DFT results

Al₂Ti₆O (#225) by DFT (LDA) -> E_form -0.96 eV per atom
HfRh2Cu (P4/mmm) by DFT-HSE06 -> electronic density of states near the Fermi level (within about 0.2 eV) 0.445 states/eV per atom, mean Fermi velocity ⟨v_F⟩ 5.001 10⁵ m/s, Voigt–Reuss–Hill shear modulus 92.28 GPa, E_Hill 240.4 GPa, elastic stiffness c11 294.1 GPa, elastic stiffness c12 139.4 GPa
HfZnLaAs₃ (#11) by DFT-r2SCAN -> E_form -1.11 eV per atom
β-Ga₂O₃ (#12), -0.8% uniaxial strain along [100] by PBE0 -> calculated VBM–CBM gap 4.83 eV; vs lab value: unstrained Ga2O3 (C2/m): band gap 4.9 eV (direct)
Al2ZrO5 (Cmcm) by OFR2 -> V/N 11.1 Å³/atom
AlPdAgZr (#216) by RPA@r²SCAN -> E_form -0.53 eV per atom
Na₂FrAsS₄ (#121), +1.5% biaxial strain in the (100) plane by DFT-PBEsol -> V/N 28.9 Å³/atom
RuNa₂O₂Cl₄ (#139) by MACE-MPA-0 (machine-learned potential) -> elastic stiffness c44 6.27 GPa, polycrystalline Poisson's ratio ν (Hill average) 0.296, longitudinal wave velocity of the polycrystalline aggregate 3.386 km/s, transverse acoustic velocity v_T in polycrystalline form 1.822 km/s, Θ_D (elastic) 220.5 K
CuPdRbCsCl₆ (#119) by SevenNet-l3i5 (machine-learned potential) -> E_form -1.16 eV per atom
In₃Te₄ (#166), +1.5% uniaxial strain along [1-100], other dimensions held by DFT (LDA) -> electronic density of states near the Fermi level (within about 0.2 eV) 0.244 states/eV per atom, ΔE vs. the undeformed cell 1.638 meV per atom, uniaxial stress σ (positive in tension) 1.163 GPa
Au₂Pt₂Mo (#164), +1% uniaxial strain along [1-100] by DFT-r2SCAN -> electronic density of states near the Fermi level (within about 0.2 eV) 0.804 states/eV per atom, ΔE vs. the undeformed cell 0.650 meV per atom, uniaxial stress σ (positive in tension) 1.054 GPa
ZnCd₃Se₄ (#160), at 3 GPa by PET-OMat-S+D3(BJ) (machine-learned potential) -> V/N 25.8 Å³/atom